DFT results

Within HSE06+D3, a sheet of InSeF (C2/m) (2 layers) is found to have a CBM depth below vacuum of 4.11 eV.